Simulation summary

Task: estimate the r²SCAN result for BrCl$_{5}$InSr$_{2}$Tl [P1].
Answer: average distance between Cl and its 4 nearest neighbours 3.068 angstrom